Calculated properties

hafnium orthosilicate (HfSiO4) (space group Cmmm)
functional: GW (G0W0@PBE)
calculated band gap: 3.8 eV
observed: HfSiO4 (amorphous): band gap = 6.0 eV

Pd2SrAsSb (space group I4mm)
functional: r2SCAN meta-GGA
calculated band gap: 0.0 eV

zinc-blende magnesia, in the ZnO lattice
functional: SCAN
calculated band gap: 4.3 eV
observed: unstrained MgO (rocksalt, Fm-3m): band gap = 7.5 eV (direct)

PtIr5W6 (space group Pmm2)
functional: r2SCAN meta-GGA
calculated band gap: 0.0 eV

ordered Cd0.5Zn0.5Se0.5Te0.5 (space group P3m1)
functional: HSE03
calculated band gap: 0.7 eV

Hf2Ti3N5 (space group R-3m), +1.6% uniaxial strain along [0001]
functional: DFT (PBE)
calculated band gap: 0.0 eV

Cd6SSe5 (space group P3m1), shear strain of +3.38% between the [0001] and [11-20] directions
functional: HSE06@PBE
calculated band gap: 1.3 eV

ordered Sn0.5Si0.5C (space group P-4m2), -1% (100) biaxial strain
functional: GW (G0W0@PBE)
calculated band gap: 1.6 eV

ordered ZnS0.5Se0.5 (space group P3m1), +0.5% (0001) biaxial strain
functional: HSE06@PBE
calculated band gap: 2.4 eV

PbCu2NP (space group P4/mmm), at 6 gigapascals
functional: WC
calculated band gap: 0.0 eV

Sb2S3, sheet
functional: HSE06@PBE
calculated band gap: 1.2 eV

VNb2Ta2N5 (space group C2/m), at 3 gigapascals
functional: DFT (PBE)
calculated band gap: 0.0 eV

W2Se3Te (space group P3m1), +1% biaxial strain in the (0001) plane
functional: PBE0@PBE
calculated band gap: 1.9 eV

In2IrLi (space group Fm-3m)
functional: rSCAN
calculated band gap: 0.0 eV

HfZrS2Se2, sheet, +1% biaxial strain in its plane
functional: HSE06@PBE
calculated band gap: 1.7 eV

ZrReS3Te (space group P3m1), +1.2% biaxial strain in the (0001) plane
functional: optB88-vdW
calculated band gap: 0.0 eV

WSbCl (space group P-6m2)
functional: rev-vdW-DF2
calculated band gap: 0.0 eV

ordered Mg0.4Zn0.6O (space group Imm2), +3% (010) biaxial strain
functional: mBJ
calculated band gap: 3.2 eV
observed: Mg0.4Zn0.6O (alloy, wurtzite, P63mc): optical gap = 4.35 eV (film, 298 K, direct-gap plot, excitonic edge, barrier layer, optical transmittance)

ordered Zr0.75Ti0.25O2 (space group C222), (100) plane strained biaxially by -2.25%, remaining dimensions unchanged
functional: PBE+U
calculated band gap: 3.3 eV

BiCrO4 (space group Cmcm)
functional: DFT (PBE)
calculated band gap: 0.0 eV

HfAl2CaO6 (space group P4/mmm), in the SrAl2HfO6 lattice
functional: r2SCAN+rVV10
calculated band gap: 2.6 eV

SnCd2Pb2S5 (space group R3m)
functional: TPSS
calculated band gap: 0.6 eV

MgPbSe2 (space group Cm)
functional: HSE06@PBE
calculated band gap: 1.0 eV

RePb2LiO6 (space group Fm-3m)
functional: HSE06@PBE
calculated band gap: 2.8 eV